Simulation summary

PET-OMAD-S (machine-learned potential) run on C3HfSi2 (P3m1, No. 156) finished: ΔHf = -0.11 eV atom⁻¹
PBEsol run on CsYSnCl6 (P312), -2.25% biaxial strain in the (0001) plane, other dimensions held (remark: without LO-TO splitting) finished: highest-frequency Γ mode without LO–TO splitting = 259 cm^-1
SG4 run on MgIrCuGa (F-43m) finished: calculated Eg = 0.00 eV
HSE12 run on ClSbSr2 (R-3m, No. 166), at the lattice parameters of Sr2AsCl finished: calculated Eg (direct) = 1.646 eV
B3LYP run on GaInSTe (P3m1, No. 156) finished: calculated Eg = 0.96 eV
SOGGA run on Se8Sn3Zr (P-3m1, No. 164) (remark: doubtful: it includes the strain energy of another functional's geometry) finished: ΔHf = -0.60 eV atom⁻¹
PBEsol run on CaGa2O4 (calcium gallate) (Fd-3m, No. 227) finished: static εr = 11.7; vs experimental value: CaGa2O4 (phase not stated): static permittivity = 10.6 (ceramic, at microwave frequency, sintered at 1275 C)
rVV10 run on AlB2-type hafnium diboride finished: average DOS within approximately ±0.2 eV of the Fermi level = 0.096 states/eV per atom